Computed values

- Au<sub>3</sub>In<sub>4</sub> (I-43d, no. 220), neutral indium vacancy, 28-atom supercell, Au-rich conditions: HSE06 (remark: doubtful: it includes the strain energy of another functional's geometry) E<sub>form</sub> 0.47 eV